Calculated properties

Crystal	System	Functional	Remark	Outward E_kin of SiH after escape (estimate for 8.095 eV recoil) [eV]	Outward E_kin of SiH after escape (estimate for 8.54 eV recoil) [eV]	Outward E_kin of SiH after escape (estimate for 10.4 eV recoil) [eV]
Si0.5Ge0.5(100)-(2×1):H surface with one H bonded to each dimer atom	recoil ejection of SiH from the surface, kick 25° from the outward normal at a random open azimuth to the group SiH as a whole, which has 3 Si-Ge bonds to the surface and whose Si lies 1.47 Å below the highest atom, 1.22 nm² cell at 0 K	r2SCAN molecular dynamics	not checked against measurements	0.08	0.42	2.15